Calculated properties

crystal; symmetry; case; theory; result
(100) alpha-LiSiNO surface; -; 5.2 Å film; PET-OMat-S+D3(BJ) (machine-learned potential); surface energy 1.8 J/m²
CdRb2I2Cl2; I4/mmm, No. 139; -; MS2; mean electron mass 0.48 electron masses